{"compound": "sapphire (Al2O3)", "system": "F-for-O substitution adjacent to an Y-for-Al substitution (F_O–Y_Al), lowest-energy configuration for each charge state", "method": "HSE06 hybrid DFT", "remark": "its two charges lie on unlike sites or axes; it may have changed its form; not checked against measurements", "defect level E(+1/-1) − E_v, (001) biaxial strain of -2% [eV]": 7.079}